First-principles data

monoclinic NiVTe4 in P2_1/m by PBEsol => lattice constant a 6.115 Å, lattice constant b 3.580 Å, lattice constant c 13.00 Å, density 7.250 g/cm³, mean distance to the nearest neighbour 2.560 Å, β of the conventional cell 93.60 °
monoclinic GeSiC in C2/m, Ga_Si, 8.33% Ga by PBE => lattice constant a 11.49 Å, lattice constant b 3.390 Å, lattice constant c 5.026 Å, mean distance from the doped site to its nearest neighbour 2.036 Å, change in volume per atom 0.259 %
orthorhombic ordered Mg0.5Zn0.5O in Pmn2_1 by PBEsol => lattice constant a 3.265 Å, lattice constant b 5.468 Å, lattice constant c 5.532 Å
tetragonal CeRuPO in P4/nmm, N_O, 12.5% N by PBEsol => lattice constant a 3.973 Å, lattice constant c 7.861 Å, mean distance from the doped site to its 4 nearest neighbours 2.276 Å, change in volume per atom 0.112 %
monoclinic SiSe2 in C2/c, P_Se, 1 in 24 by r2SCAN+D3(BJ) => lattice constant a 11.32 Å, lattice constant b 5.894 Å, lattice constant c 5.832 Å, mean distance from the doped site to its 2 nearest neighbours 2.232 Å, change in volume per atom -0.608 %
orthorhombic Ta3Mn3Sb2 in Pmm2 by PBE => lattice constant a 5.076 Å, lattice constant b 5.208 Å, lattice constant c 5.044 Å, density 11.85 g/cm³, mean distance to the nearest neighbour 2.603 Å, mean distance from Mn to its 2 nearest neighbours 2.533 Å
GaInN2 in P3m1, O substituting for N (next to 1 Ga and 3 In), 12.5% O by PBEsol => lattice constant a 3.346 Å, lattice constant c 5.578 Å, mean distance from the doped site to its 4 nearest neighbours 2.113 Å, change in volume per atom 0.924 %
wurtzite InN, Cd_In, 12.5% Cd by r2SCAN => lattice constant a 3.554 Å, lattice constant c 5.754 Å, mean distance from the doped site to its 4 nearest neighbours 2.236 Å, change in volume per atom 0.671 %
cubic TaSi3Ge4 in P-43m, Al_Si, 8.33% Al by LDA => lattice constant a 5.613 Å, mean distance from the doped site to its 4 nearest neighbours 2.500 Å, change in volume per atom 0.293 %
MgZn3S2Se2 in P3m1 by r2SCAN => lattice constant a 3.957 Å, lattice constant c 12.94 Å
trigonal TiTaAlC in P-3m1, Nb_Ti, 25% Nb by PBEsol => lattice constant a 3.054 Å, lattice constant c 13.82 Å, mean distance from the doped site to its 3 nearest neighbours 2.175 Å, change in volume per atom 0.321 %
Ga2Al2SiO8 in C2/m by PBEsol => lattice constant a 12.14 Å, lattice constant b 2.915 Å, lattice constant c 9.182 Å